Computed values

compound	space group	theory	result
orthorhombic RuCoCu4Au3	Imm2	PBEsol+DMFT	max. long-lived d moment (PM state) 1.519 μ_B; largest instantaneous d-shell moment m_inst 1.820 μ_B; quasi-particle mass in units of the bare band mass 3.378
tetragonal FeIn2Se4 (iron indium selenide)	I-42m	PBEsol+DMFT	max. long-lived d moment (PM state) 3.805 μ_B; largest instantaneous d-shell moment m_inst 3.842 μ_B